Computed values

PBEsol at r²SCAN's lattice predicts that the Y_{Al}–H_{i} pair in w-AlN (q = -1, point group Cs) has a mean separation of the defect's hydrogen atom from 2 neighbouring aluminum atoms of 1.787 Å.